ordered Ga0.5Al0.5As (#12) | DFT (r2SCAN) | mean atomic volume: 23.4 A^3/atom
CrNY2 (#166) | rSCAN | mean atomic volume: 20.4 A^3/atom